Calculated properties

PBEsol+DMFT run on Hf2CoN in Cmcm, -1.6% uniaxial strain along [010] finished: max. long-lived d moment (PM state) = 0.303 μ_B, largest instantaneous d-electron local moment = 1.450 μ_B, quasiparticle mass renormalisation = 1.332
DFT (PBEsol) run on ordered ZnS0.75Se0.125Te0.125 in R3m finished: atomic volume = 20.6 A^3/atom
r2SCAN+SOC run on LaZn4Si3 in P4/mmm finished: density of states within about 0.2 eV of the Fermi energy = 0.201 states/eV per atom
r2SCAN meta-GGA run on Ag2AlBSe4 in I-4 finished: bulk elastic modulus = 69 GPa